Computed values

[transition-state theory on r2SCAN+rVV10] bare Ru(0001) surface, reaction C2H3O2* → C2H3O* + O* at a full inhibitor layer of acetic acid (bound by AcOH → C2H3O2* + ½ H2; 7.6 per nm²), 1.57 nm² supercell (remark: this method missed its lab check on layers' densities and losses; other bonds change too): log10(A/s⁻¹) for the forward reaction at 250 °C = 13.4, log10 of the forward reaction rate constant in s⁻¹, T = 250 °C = -12.9
[transition-state theory on r2SCAN+rVV10] bare Cu(111) surface, reaction C4H10O3P* → C4H9* + HO3P* at a full inhibitor layer of butylphosphonic acid (bound by BuPO3H2 → PC4H10O3* + ½ H2; 5.4 per nm²), 1.48 nm² supercell (remark: this method missed its lab check on layers' densities and losses; a higher saddle may lie on the way; a surface atom is also pulled from its site; other bonds change too; with estimated vibrations): log10(A/s⁻¹) for the forward reaction at 250 °C = 13.2, log10 of the forward reaction rate constant in s⁻¹, T = 250 °C = -14.7
[transition-state theory on r2SCAN+rVV10] bare W(110) surface, reaction C2H5S* → C2H4 + SH* at a full inhibitor layer of diethyl sulfide (bound by Et2S → C2H5S* + C2H5*; 2.7 per nm²), 1.48 nm² supercell (remark: this method missed its lab check on layers' densities and losses; a higher saddle may lie on the way; with estimated vibrations): log10(A/s⁻¹) for the forward reaction at 250 °C = 13.2, log10 of the forward reaction rate constant in s⁻¹, T = 250 °C = 0.1